* yttrium iridium boride (YIr2B2) (space group #70), (001) surface plane, top layer YB2, then 2 Ir and, on the other side, top layer 2 Ir, then YB2: DFT (r2SCAN) mean surface energy 2.16 J/m², mean tensile surface stress averaged over directions 3.0 N/m
* Gd4Al4O11 (space group Pm), (001) surface, ending in 2 O over Gd and Al2O and, on the other side, ending in 2 O over Gd, Al2O and O: DFT (r2SCAN) mean surface energy 1.53 J/m², empty surface states below conduction bottom 0.60 eV, mean tensile surface stress averaged over directions 1.7 N/m
* InAg2BSe4 (space group #82), (102) surface plane, top layer Se, then Ag2InBSe2: DFT (r2SCAN) mean surface energy 0.32 J/m², filled surface states above valence top 0.20 eV, mean tensile surface stress averaged over directions 0.2 N/m
* La3Rh4Ga2Si2 (space group Immm), (001) surface, ending in La over Ga and, on the other side, ending in Ga over Rh: DFT (r2SCAN) mean surface energy 1.28 J/m², mean tensile surface stress averaged over directions 1.1 N/m